Calculations on ordered Zr₀.₂₅Hf₀.₇₅O₂ (#21) ((010) biaxial strain, ε = +1%) with PET-OMat-S+D3(BJ) (machine-learned potential) yield a ΔE vs. the undeformed cell of 2.572 meV atom⁻¹ and an average in-plane stress (tensile positive) of 2.906 GPa. Calculations on CaPbF₄ (#166) ((0001) biaxial strain, ε = -1%) with GGA-PBEsol yield a ΔE vs. the undeformed cell of 1.314 meV atom⁻¹ and an average in-plane stress (tensile positive) of -1.094 GPa. Calculations on MoSn₃S₈ (#166) ((112̄0) biaxial strain, ε = -2.4%) with MACE-MPA-0 (machine-learned potential) yield a ΔE vs. the undeformed cell of 6.922 meV atom⁻¹ and an average in-plane stress (tensile positive) of -2.098 GPa. With GFN1-xTB (tight binding), we obtain for ordered Ge₀.₈₇₅Sn₀.₁₂₅ (#156) ((0001) biaxial strain, ε = -1.5%) a ΔE vs. the undeformed cell of 4.350 meV atom⁻¹ and an average in-plane stress (tensile positive) of -1.875 GPa. Calculations on ordered Mg₀.₅Zn₀.₅Al₂O₄ (#216) ((111) biaxial strain, ε = +0.75%) with rigid-ion Morse (force field) yield a ΔE vs. the undeformed cell of 1.376 meV atom⁻¹ and an average in-plane stress (tensile positive) of 3.116 GPa. Calculations on ordered Hg₀.₅Cd₀.₅S₀.₅Te₀.₅ (#160) ((101̄0) biaxial strain, ε = +1.5%) with GGA-PBEsol yield a ΔE vs. the undeformed cell of 2.424 meV atom⁻¹ and an average in-plane stress (tensile positive) of 0.984 GPa. With GGA-PBEsol, we obtain for BaTiO₃ (#38) (+3% strain along [010], no Poisson relaxation) a ΔE vs. the undeformed cell of 7.951 meV atom⁻¹ and a σ_uniaxial (tensile > 0) of 6.641 GPa. With LDA, we obtain for RbCd₄As₃ (#166) ((0001) biaxial strain, ε = +1%) a ΔE vs. the undeformed cell of 1.663 meV atom⁻¹ and an average in-plane stress (tensile positive) of 1.020 GPa.